Computed values

According to r2SCAN, Cs2ScCl5 (P4/mmm, tetragonal) has a ΔE_f of -2.4 eV per atom.
According to MACE-MPA-0 (machine-learned potential), Mn3Co5RuBi3 (Imm2, orthorhombic) has a speed of sound (shear waves, polycrystal) of 2.176 km s⁻¹ and a Debye temperature from elastic wave velocities of 296.1 K.